Compound, Symmetry, System, Theory, Remark, Atomic p spin population ρp (PAW sphere) [electrons]
monoclinic HfO2, "P2_1/c, monoclinic", "carbon at the oxygen position neighboring lanthanum at the hafnium position, charge 0, spin 1/2, on the O site with 4 Hf at a mean 2.20 Å, about C1 symmetry, nucleus: O with 1 C at 1.40 Å and 3 Hf at 2.21 to 2.38 Å, 1.4 Å from the atom with the most spin", HSE06 hybrid DFT, -, 0.149
monoclinic ZrO2, -, "germanium at the zirconium position neighboring tantalum at the zirconium position, charge 0, spin 1/2, about C1 symmetry, nucleus: O with 1 Ge at 1.84 Å and 2 Zr at 2.07 to 2.17 Å, 1.84 Å from the atom with the most spin", HSE06 hybrid DFT, this charge is never the stable one, 0.066
MgO, Fm-3m, "B on Mg's site next to Ti on Mg's site, charge -1, spin 1, about Cs symmetry, nucleus: O with 5 Mg at 1.96 to 2.07 Å, 3.68 Å from the atom with the most spin, mean of 2 alike", HSE06 hybrid DFT, -, 0.015
alpha-quartz SiO2, P3221, "Hf on Si's site next to interstitial Cu, charge 0, spin 1/2, about C1 symmetry, nucleus: O with 2 Si at 1.63 to 1.64 Å and 1 Cu at 2.14 Å, 2.14 Å from the atom with the most spin", HSE06 hybrid DFT, this charge is never the stable one, 0.009
theta-Al2O3, -, "gallium at the aluminum position neighboring silicon at the aluminum position, charge 0, spin 1/2, on the Al site with 4 O at a mean 1.77 Å and the Al site with 4 O at a mean 1.77 Å, about C1 symmetry, nucleus: O with 2 Al at 1.82 to 1.83 Å and 1 Ga at 1.84 Å, 3.34 Å from the atom with the most spin", HSE06 hybrid DFT, this charge is never the stable one, 0.040
hexagonal La2O3, P-3m1, "Al on La's site next to interstitial O, charge +1, spin 1/2, about C1 symmetry, nucleus: O with 1 O at 1.34 Å and 5 La at 2.69 to 3.00 Å, 1.34 Å from the atom with the most spin", HSE06 hybrid DFT, -, 0.240
rutile SnO2, "P4_2/mnm, tetragonal", "ruthenium at the tin position, charge +1, spin 3/2, about D2h symmetry, nucleus: O with 3 Sn at 2.04 to 2.08 Å, 3.79 Å from the atom with the most spin, mean of 4 alike", HSE06 hybrid DFT, -, 0.011
wurtzite GaN, "P6_3mc, hexagonal", "rhodium at the gallium position, charge 0, spin 1, about C3v symmetry, nucleus: N with 4 Ga at 1.94 to 1.95 Å, 4.93 Å from the atom with the most spin, mean of 6 alike", HSE06 hybrid DFT, -, 0.007
beta-Si3N4, "P6_3/m, hexagonal", "magnesium at the silicon position neighboring phosphorus at the silicon position, charge 0, spin 1/2, about C1 symmetry, nucleus: N with 1 P at 1.69 Å and 2 Si at 1.78 Å, 2.9 Å from the atom with the most spin", HSE06 hybrid DFT, -, 0.031
beta-Ga2O3, C2/m, "Li on Ga's site next to a vacancy of O, charge -1, spin 1/2, on the O site with 3 Ga at a mean 1.91 Å and the Ga site with 6 O at a mean 2.00 Å, about C1 symmetry, nucleus: O with 3 Ga at 1.85 to 1.91 Å, 3.45 Å from the atom with the most spin", HSE06 hybrid DFT, this charge is never the stable one, 0.009
B4 ZnO, -, "silver at the zinc position neighboring an oxygen vacancy, charge +2, spin 1/2, about Cs symmetry, nucleus: O with 4 Zn at 1.90 to 2.08 Å, 3.02 Å from the atom with the most spin", HSE06 hybrid DFT, -, 0.011
rutile TiO2, "P4_2/mnm, tetragonal", "iridium at the titanium position, charge +2, spin 3/2, about D2h symmetry, nucleus: O with 1 Ir at 1.90 Å and 2 Ti at 2.06 Å, 1.9 Å from the atom with the most spin, mean of 4 alike", HSE06 hybrid DFT, -, 0.210
cubic Y2O3, "Ia-3, cubic", "aluminum at the yttrium position, charge +2, spin 1, on the Y site with 6 O at a mean 2.28 Å, about C2 symmetry, nucleus: O with 1 Al at 1.85 Å and 3 Y at 2.43 to 2.66 Å, 2.81 Å from the atom with the most spin, mean of 2 alike", HSE06 hybrid DFT, -, 0.087
HfZrO4, Pc, "Ti on Hf's site next to Y on Hf's site, polar orthorhombic phase, Hf and Zr in alternate (001) planes, charge 0, spin 1/2, about C1 symmetry, nucleus: O with 2 Hf at 2.06 to 2.13 Å and 1 Zr at 2.18 Å, 2.7 Å from the atom with the most spin", HSE06 hybrid DFT, "a lower, rearranged state exists", 0.032
c-BN, -, "carbon at the nitrogen position neighboring sulfur at the nitrogen position, charge +1, spin 1/2, about Cs symmetry, nucleus: N with 4 B at 1.55 to 1.58 Å, 2.56 Å from the atom with the most spin", HSE06 hybrid DFT, -, 0.049
2H-AlN, -, "gallium at the aluminum position neighboring lithium at the aluminum position, charge -1, spin 1/2, about Cs symmetry, nucleus: N with 3 Al at 1.88 to 1.89 Å and 1 Ga at 1.97 Å, 2.97 Å from the atom with the most spin", HSE06 hybrid DFT, -, 0.032
zircon-type ZrSiO4, -, "nitrogen at the oxygen position, charge +3, spin 1, about C1 symmetry, nucleus: O with 1 Si at 1.63 Å and 2 Zr at 2.17 to 2.23 Å, 2.95 Å from the atom with the most spin", HSE06 hybrid DFT, "this charge is never the stable one; a lower, rearranged state exists", 0.011